According to HSE06, an O vacancy near the interface of amorphous Y2O3 on amorphous SiO2 (1.3 Å into the amorphous SiO2 from interface 1, at a site bonded to 2 Si + 1 Y) (remark: one site in one model; includes a wider rearrangement of the stack; not converged with the cell's size; this method missed its lab check) has a transition level above valence band of amorphous Y2O3 (+2/0) of 2.31 eV, a transition level below conduction band of amorphous Y2O3 (+2/0) of 2.85 eV, a transition level above valence band of amorphous SiO2 (+2/0) of 3.72 eV and a transition level below conduction band of amorphous SiO2 (+2/0) of 3.75 eV.